Calculated properties

Formula & Symmetry & Functional & Energy of formation [eV per atom] \\
\hline
tetragonal Rb$_{3}$IrO$_{4}$ & I4/mmm, #139 & r²SCAN & -1.35 \\
cubic LiThCd$_{2}$ & Fm-3m, #225 & GGA-PBEsol & -0.08 \\